Calculated properties

Within DFT-r2SCAN, KTlH2Br4 (I422) is found to have a calculated density of 4.200 g/cm^3, a mean distance to the closest neighbouring atom of 2.138 Å, a cell parameter a of 7.415 Å, a length of lattice vector c of 8.128 Å and an average distance from the Br site to the atoms in its nearest-neighbour shell of 1.703 Å.
Within DFT-r2SCAN, ZnGaSbS (Cm) is found to have a calculated density of 4.909 g/cm^3, a mean distance to the closest neighbouring atom of 2.435 Å and an avg. distance from Sb to its 4 NNs of 2.578 Å.
LaNi3Rh2 (Cmmm) was studied in DFT-r2SCAN, where its calculated density equals 9.453 g/cm^3, its mean distance to the closest neighbouring atom equals 2.540 Å, its cell parameter a equals 5.302 Å, its b-axis lattice constant equals 8.660 Å, its length of lattice vector c equals 3.985 Å and its mean Rh-site bond distance (CN = 8) equals 2.562 Å.
Ta3Mo (P4/mmm) was studied in DFT-r2SCAN, where its calculated density equals 15.31 g/cm^3, its mean distance to the closest neighbouring atom equals 2.823 Å, its cell parameter a equals 4.611 Å, its length of lattice vector c equals 3.258 Å and its average distance from the Ta site to the atoms in its nearest-neighbour shell equals 2.976 Å.